Calculated properties

With r²SCAN, we obtain for trigonal BaCo2F6 (space group P-31m, trigonal) a net spin moment of 0.67 Bohr magnetons per atom.
Calculations on L12 CrPt3 (space group Pm-3m, cubic) with v2-sregTM yield a net spin moment of 0.69 Bohr magnetons per atom. Experiment gives CrPt3 (Pm-3m) a saturation moment per atom of 0.545 μB (Cu3Au type, 0 K, ordered state).
Calculations on Fe2RuCo3Ga6 (space group C2/m) with PBEsol+SOC (remark: doubtful: the result may owe much to the strain of another method's geometry) yield a net spin moment of 0.17 Bohr magnetons per atom.
With LDA (VWN), we obtain for cubic Nb3CrC4 (space group Pm-3m, cubic) (+1% equibiaxial strain in (001)) a net spin moment of 0.25 Bohr magnetons per atom.
Calculations on cubic NiZrF6 (space group Fm-3m, cubic) (+1.5% equibiaxial strain in (001)) with r²SCAN yield a net spin moment of 0.25 Bohr magnetons per atom.
With r2SCAN+rVV10, we obtain for monoclinic V2S3Se (space group Pm, monoclinic) a net spin moment of 0.35 Bohr magnetons per atom.
With GGA-PBEsol, we obtain for hexagonal Mo2Ru3Ni (space group P-6m2, hexagonal) (shear strain of +4.5% between the [11-20] and [1-100] directions) a net spin moment of 0.02 Bohr magnetons per atom.
With rMS-RPBEl, we obtain for AuBe5-type HfNi5 a net spin moment of 0.23 Bohr magnetons per atom.